1. CdZn2HgSe3Te (Cc): PET-OMat-S (machine-learned potential) G<sub>Hill</sub> 18.72 GPa, Young's modulus (Voigt–Reuss–Hill average) 49.30 GPa, highest zone-center phonon frequency of the computed cell 189.2 1/cm, energy difference ΔE with respect to the Cm arrangement having 67% dissimilar-atom pairs 7.586 meV per atom, polycrystalline Poisson's ratio ν (Hill average) 0.317, v<sub>L</sub> (polycrystal) 3.437 km s⁻¹
2. BeAg2HfS4 (I-42m): PET-MAD-S 1.6 (machine-learned potential) G<sub>Hill</sub> 13.62 GPa, Young's modulus (Voigt–Reuss–Hill average) 38.23 GPa, C<sub>11</sub> 80.62 GPa, C<sub>12</sub> 63.62 GPa, C<sub>13</sub> 55.92 GPa, C<sub>33</sub> 82.39 GPa
3. Mg<sub>3</sub>Zn<sub>3</sub>Se<sub>2</sub>Te<sub>4</sub> (P3m1): GGA-PBEsol G<sub>Hill</sub> 17.37 GPa, Young's modulus (Voigt–Reuss–Hill average) 46.30 GPa, C<sub>11</sub> 73.10 GPa, C<sub>12</sub> 36.58 GPa, C<sub>13</sub> 29.25 GPa
4. Cr<sub>8</sub>Co (I4/mmm): MEAM (force field) G<sub>Hill</sub> 103.8 GPa, Young's modulus (Voigt–Reuss–Hill average) 262.9 GPa, C<sub>11</sub> 294.6 GPa, C<sub>12</sub> 128.8 GPa, C<sub>13</sub> 124.7 GPa, C<sub>33</sub> 346.0 GPa
5. ordered ZnSe<sub>0.2</sub>Te<sub>0.8</sub> (I-4): Stillinger-Weber (force field) G<sub>Hill</sub> 24.60 GPa, Young's modulus (Voigt–Reuss–Hill average) 65.17 GPa, C<sub>11</sub> 92.36 GPa, C<sub>12</sub> 46.55 GPa, C<sub>13</sub> 48.12 GPa, C<sub>33</sub> 86.32 GPa
6. HfP<sub>2</sub>O<sub>6</sub>F<sub>2</sub> (P-3m1): SevenNet-l3i5+D3(BJ) (machine-learned potential) G<sub>Hill</sub> 28.43 GPa, Young's modulus (Voigt–Reuss–Hill average) 67.74 GPa, polycrystalline Poisson's ratio ν (Hill average) 0.192
7. YTi<sub>2</sub>Ru<sub>3</sub> (P4/mmm): MACE-MPA-0 (machine-learned potential) G<sub>Hill</sub> 67.48 GPa, Young's modulus (Voigt–Reuss–Hill average) 178.1 GPa, C<sub>11</sub> 338.9 GPa, C<sub>12</sub> 67.08 GPa, C<sub>13</sub> 96.37 GPa, C<sub>33</sub> 281.6 GPa
8. Ca<sub>3</sub>Zn<sub>3</sub>Hg (Imm2): PET-OMAD-S (machine-learned potential) G<sub>Hill</sub> 16.29 GPa, Young's modulus (Voigt–Reuss–Hill average) 42.51 GPa, polycrystalline Poisson's ratio ν (Hill average) 0.305, v<sub>L</sub> (polycrystal) 3.378 km s⁻¹, transverse sound velocity v<sub>t</sub> of the polycrystalline aggregate 1.791 km s⁻¹, elastic-constant Debye temperature T<sub>D</sub> 206.2 K
9. RuPd<sub>3</sub>Ir<sub>2</sub>Si<sub>3</sub> (Amm2): PET-OMat-S (machine-learned potential) G<sub>Hill</sub> 48.23 GPa, Young's modulus (Voigt–Reuss–Hill average) 134.3 GPa, polycrystalline Poisson's ratio ν (Hill average) 0.392, v<sub>L</sub> (polycrystal) 4.880 km s⁻¹, transverse sound velocity v<sub>t</sub> of the polycrystalline aggregate 2.054 km s⁻¹, elastic-constant Debye temperature T<sub>D</sub> 284.6 K
10. MnCo<sub>3</sub>Pt<sub>2</sub>Ni<sub>2</sub> (P-4m2): PET-OMat-S (machine-learned potential) G<sub>Hill</sub> 84.89 GPa, Young's modulus (Voigt–Reuss–Hill average) 213.3 GPa, C<sub>11</sub> 218.1 GPa, C<sub>12</sub> 116.8 GPa, C<sub>13</sub> 110.5 GPa, C<sub>33</sub> 204.6 GPa
11. Hf<sub>8</sub>Ru<sub>3</sub>Pt (P4/mmm): PET-OMat-S (machine-learned potential) G<sub>Hill</sub> 63.62 GPa, Young's modulus (Voigt–Reuss–Hill average) 167.4 GPa, C<sub>11</sub> 274.3 GPa, C<sub>12</sub> 91.44 GPa, C<sub>13</sub> 108.3 GPa, C<sub>33</sub> 204.0 GPa
12. Pt<sub>3</sub>Ag<sub>5</sub> (Cmmm): SevenNet-l3i5 (machine-learned potential) G<sub>Hill</sub> 36.71 GPa, Young's modulus (Voigt–Reuss–Hill average) 100.9 GPa, polycrystalline Poisson's ratio ν (Hill average) 0.374, v<sub>L</sub> (polycrystal) 3.651 km s⁻¹, transverse sound velocity v<sub>t</sub> of the polycrystalline aggregate 1.639 km s⁻¹, elastic-constant Debye temperature T<sub>D</sub> 213.7 K
13. antiperovskite Ca<sub>3</sub>SnO: r²SCAN G<sub>Hill</sub> 51.48 GPa, Young's modulus (Voigt–Reuss–Hill average) 120.3 GPa, C<sub>11</sub> 122.0 GPa, C<sub>12</sub> 29.78 GPa, C<sub>44</sub> 55.42 GPa
14. SrRu<sub>2</sub>O<sub>6</sub> (P6<sub>3</sub>/mcm): GGA-PBEsol G<sub>Hill</sub> 35.00 GPa, Young's modulus (Voigt–Reuss–Hill average) 94.20 GPa, C<sub>11</sub> 206.1 GPa, C<sub>12</sub> 135.3 GPa, C<sub>13</sub> 59.98 GPa, C<sub>33</sub> 101.0 GPa
15. ThBi (P6<sub>3</sub>/mmc): PET-MAD-S 1.6 (machine-learned potential) G<sub>Hill</sub> 26.31 GPa, Young's modulus (Voigt–Reuss–Hill average) 67.50 GPa, total energy with respect to the CsCl structure type 8.91 meV per atom, polycrystalline Poisson's ratio ν (Hill average) 0.283, v<sub>L</sub> (polycrystal) 2.898 km s⁻¹, transverse sound velocity v<sub>t</sub> of the polycrystalline aggregate 1.595 km s⁻¹
16. Fe<sub>5</sub>BSi<sub>2</sub> (I4/mcm): PET-OMat-S (machine-learned potential) G<sub>Hill</sub> 94.68 GPa, Young's modulus (Voigt–Reuss–Hill average) 241.8 GPa, C<sub>11</sub> 361.9 GPa, C<sub>12</sub> 109.7 GPa, C<sub>13</sub> 92.58 GPa, C<sub>33</sub> 318.7 GPa
17. YInHf<sub>2</sub>O<sub>7</sub> (Imma): GGA-PBEsol G<sub>Hill</sub> 82.28 GPa, Young's modulus (Voigt–Reuss–Hill average) 212.9 GPa, polycrystalline Poisson's ratio ν (Hill average) 0.294, v<sub>L</sub> (polycrystal) 5.925 km s⁻¹, transverse sound velocity v<sub>t</sub> of the polycrystalline aggregate 3.202 km s⁻¹
18. BaGaBO4 (Pnma): MACE-MPA-0 (machine-learned potential) G<sub>Hill</sub> 40.82 GPa, Young's modulus (Voigt–Reuss–Hill average) 107.5 GPa, polycrystalline Poisson's ratio ν (Hill average) 0.317, v<sub>L</sub> (polycrystal) 5.461 km s⁻¹, transverse sound velocity v<sub>t</sub> of the polycrystalline aggregate 2.828 km s⁻¹, elastic-constant Debye temperature T<sub>D</sub> 399.8 K
19. Ac<sub>2</sub>SeH<sub>4</sub> (R-3m), lattice fixed to that of Ac<sub>2</sub>SH<sub>4</sub>: SevenNet-0 (machine-learned potential) G<sub>Hill</sub> 17.70 GPa, Young's modulus (Voigt–Reuss–Hill average) 49.33 GPa, C<sub>11</sub> 124.2 GPa, C<sub>12</sub> 62.44 GPa, C<sub>13</sub> 48.25 GPa, C<sub>33</sub> 129.1 GPa
20. MnNi2Bi3S6 (C2/m): MACE-MPA-0 (machine-learned potential) G<sub>Hill</sub> 16.54 GPa, Young's modulus (Voigt–Reuss–Hill average) 46.08 GPa, polycrystalline Poisson's ratio ν (Hill average) 0.393, v<sub>L</sub> (polycrystal) 3.833 km s⁻¹, transverse sound velocity v<sub>t</sub> of the polycrystalline aggregate 1.608 km s⁻¹, elastic-constant Debye temperature T<sub>D</sub> 194.9 K
21. TiNiSi<sub>3</sub> (Cmmm): MACE-MPA-0 (machine-learned potential) G<sub>Hill</sub> 66.02 GPa, Young's modulus (Voigt–Reuss–Hill average) 169.0 GPa, polycrystalline Poisson's ratio ν (Hill average) 0.280, v<sub>L</sub> (polycrystal) 7.007 km s⁻¹, transverse sound velocity v<sub>t</sub> of the polycrystalline aggregate 3.876 km s⁻¹, elastic-constant Debye temperature T<sub>D</sub> 528.2 K
22. fluorite NpO<sub>2</sub>: rVV10+U (remark: doubtful) G<sub>Hill</sub> 78.37 GPa, Young's modulus (Voigt–Reuss–Hill average) 207.8 GPa, C<sub>11</sub> 369.2 GPa, C<sub>12</sub> 113.6 GPa, C<sub>44</sub> 55.86 GPa, polycrystalline Poisson's ratio ν (Hill average) 0.326
23. CO (Fm-3m): r2SCAN+rVV10 G<sub>Hill</sub> 130.3 GPa, Young's modulus (Voigt–Reuss–Hill average) 318.4 GPa, ΔE relative to P213 2698 meV per atom, polycrystalline Poisson's ratio ν (Hill average) 0.222, v<sub>L</sub> (polycrystal) 10.98 km s⁻¹, transverse sound velocity v<sub>t</sub> of the polycrystalline aggregate 6.564 km s⁻¹
24. TlYbBr<sub>3</sub> (Pm-3m), lattice fixed to that of CsYbBr<sub>3</sub>: r²SCAN (remark: 4f levels left out) G<sub>Hill</sub> 11.59 GPa, Young's modulus (Voigt–Reuss–Hill average) 29.65 GPa, C<sub>11</sub> 52.24 GPa, C<sub>12</sub> 7.49 GPa, C<sub>44</sub> 7.22 GPa